DFT results

C4H8N10O8 (P-1) (-1.5% biaxial strain in the (001) plane) was studied in HSE06+D3(BJ) (remark: doubtful), where its hole eff. mass (directional harmonic avg.) equals 7.447 m_e.